Compound & Space group & Case & Method & Remark & Substitutional energy [eV] \\
\hline
LaCo$_4$B & P6/mmm & substitutional Gd on the La site (18-fold site), 1 of 6 replaced & DFT-r2SCAN & - & -0.67 \\
Cu3AsS4 & P-43m & Fe substituting for Cu, 1 in 12 & DFT-r2SCAN & - & -0.31 \\
Sr$_2$Cu & I4/mcm & substitutional Ni on the Cu site, 1 of 8 replaced & DFT-PBEsol & - & 0.21 \\
ordered Ta$_{0.5}$Nb$_{0.5}$Al & P4/mmm & substitutional W on the Ta site, 1 of 8 replaced & DFT-PBEsol & - & 0.65 \\
InCoF$_6$ & R$\bar{3}$ & substitutional Zn on the In site, 1 of 4 replaced & DFT-PBEsol & - & 2.08 \\
NaGaGeS4 & I-4 & Si substituting for Ge, 1 in 4 & DFT-r2SCAN & - & -1.08 \\
MgTe & F$\bar{4}$3m & substitutional Cl on the Te site, 1 of 16 replaced & DFT-PBEsol & - & 0.52 \\
Sc$_4$InSnC$_2$ & P$\bar{6}$m2 & substitutional Ta on the Sc site (site 1 of 2), 1 of 16 replaced & DFT-HSE06 & doubtful & 0.27 \\
SbSeCl & R$\bar{3}$m & substitutional Sn on the Sb site, 1 of 8 replaced & r2SCAN+D3(BJ) & - & -0.25 \\
InGa$_2$TeSe$_2$ & P3m1 & substitutional Bi on the Te site (site 2 of 2), 1 of 8 replaced & DFT (LDA) & doubtful: it includes the strain energy of another functional's geometry & 1.38 \\
RbI$_3$ & Pnma & substitutional Na on the Rb site, 1 of 8 replaced & PET-OMat-S (machine-learned potential) & - & 0.80 \\
SnGe$_2$ & Cm & substitutional Sb on the Ge site (site 6 of 8), 1 of 24 replaced & SevenNet-l3i5 (machine-learned potential) & - & 0.25 \\
zinc-blende AlAs & F$\bar{4}$3m & substitutional Li on the Al site, 1 of 16 replaced & DFT-r2SCAN & - & 2.29 \\
Ti$_2$Ru$_3$RhAl$_2$ & Pmm2 & substitutional W on the Ru site (next to 2 Al, 2 Rh, 4 Ru and 6 Ti), 1 of 12 replaced & PET-OMat-S (machine-learned potential) & - & 2.26 \\
Cu$_2$Al$_3$ & P$\bar{3}$m1 & substitutional Ir on the Cu site, 1 of 12 replaced & DFT-PBEsol & doubtful & -2.33 \\
La$_2$Rh$_3$Ge & P6$_3$/mmc & substitutional Al on the Ge site, 1 of 6 replaced & PET-OMat-S (machine-learned potential) & - & -0.07 \\
AgAlTe2 & I-42d & Mo substituting for Al, 1 in 8 & DFT-HSE06 & - & 3.09 \\
AuCu$_4$In & F$\bar{4}$3m & substitutional Pb on the In site, 1 of 4 replaced & DFT-r2SCAN & - & 0.80 \\
Ba$_2$TaRuO$_6$ & Cmmm & substitutional Cl on the O site (next to 2 Ru), 1 of 18 replaced & DFT-r2SCAN & - & 2.09 \\
pyrite-type SiN$_2$ & - & substitutional Ag on the Si site, 1 of 16 replaced & DFT-HSE06 & doubtful: it includes the strain energy of another functional's geometry & 9.35 \\
Y6NiSn2 & P-62m & Pb substituting for Sn, 1 in 6 & DFT-r2SCAN & - & 0.29 \\
kappa-Zr$_9$Mo$_4$O$_3$ & - & substitutional Hf on the Zr site (14-fold site), 1 of 18 replaced & r2SCAN+D3(BJ)-ATM & - & -0.03 \\
A15 Nb$_3$Ge & - & substitutional Fe on the Ge site, 1 of 8 replaced & DFT-HSE06 & - & 3.03 \\
Ti4CP2N & P-3m1 & Sb substituting for P, 1 in 8 & DFT-r2SCAN & - & 2.42 \\